Task: estimate the r2SCAN result for β-ZrMo₂O₈.
Answer: electron mass 14° off the c-axis 1.2 mₑ, electron effective mass m* along a direction tilted 14° from the reciprocal axis a* 2.7 mₑ and electron m* (∥ b) 2.9 mₑ

Task: estimate the r2SCAN+U result for V(SO₄)₂ [P1].
Answer: electron effective mass along a direction 11° from [101̄] 4.0 mₑ and electron effective mass along a direction 15° from [101] 5.2 mₑ

Q: What does r2SCAN+rVV10 give for RbLuMgS₃ [Cmcm]?
A: The me* along a is 0.31 mₑ, the me*[001] is 1.1 mₑ and the electron m* (∥ b) is 1.2 mₑ.

Q: What does r2SCAN give for C-type GaP₃O₉?
A: The me* along a is 0.53 mₑ, the electron m* (∥ b) is 0.54 mₑ and the electron effective mass perpendicular to the ab plane is 0.57 mₑ.

Q: What does r2SCAN give for PuRuF₆ [P1̄]?
A: The effective electron mass m*e (∥ [11̄1̄]) is 4.9 mₑ.

Task: estimate the r2SCAN+rVV10 result for Na₂MgZr₂Se₆ [C2/m].
Answer: electron m* (∥ b) 0.40 mₑ, electron effective mass along a direction 10° from [101] 0.80 mₑ and electron effective mass along a direction 5° from [101̄] 3.0 mₑ

Task: estimate the r2SCAN+rVV10 result for HgInBF₄ [C2/m].
Answer: electron m* (∥ b) 0.42 mₑ, electron effective mass along a direction 25° from [101] 0.46 mₑ and electron effective mass along a direction 10° from [101̄] 3.5 mₑ

Task: estimate the r2SCAN result for Ba₃Lu₄O₉ [R3].
Answer: ab-plane effective electron mass 0.75 mₑ and me*[001] 0.40 mₑ

Task: estimate the r2SCAN result for Lu₂W₃O₁₂ [Pbcn].
Answer: electron m* (∥ b) 1.2 mₑ, me*[001] 1.2 mₑ and me* along a 17 mₑ

Task: estimate the r2SCAN+U result for TiV₂O₆ [C2/m].
Answer: me* along a 2.8 mₑ, electron m* (∥ b) 3.9 mₑ and electron effective mass perpendicular to the ab plane 25 mₑ

Q: What does r2SCAN+rVV10 give for Na₄Y₃USe₈ [R3̄m]?
A: The ab-plane effective electron mass is 0.50 mₑ and the me*[001] is 0.74 mₑ.

Q: What does r2SCAN give for BiWO₄F [C2/m]?
A: The electron effective mass along a direction 7° from [100] is 1.4 mₑ, the electron m* (∥ b) is 2.2 mₑ and the me* (7° from c*) is 6.2 mₑ.